Calculated properties

- MnOF in P4<sub>1</sub>2<sub>1</sub>2: r2SCAN+U mean Bader effective charge Q<sub>B</sub> of Mn 1.93 e, mean Bader effective charge Q<sub>B</sub> of O -1.15 e, mean Bader effective charge Q<sub>B</sub> of F -0.77 e
- Sr4AgZn in P4/mmm: r²SCAN imaginary part of the interband dielectric function at 0.5 eV 58, imaginary part of the interband dielectric function at 0.75 eV 21, imaginary part of the interband dielectric function at 1 eV 17, imaginary part of the interband dielectric function at 1.25 eV 17, imaginary part of the interband dielectric function at 1.5 eV 14, imaginary part of the interband dielectric function at 2 eV 6.4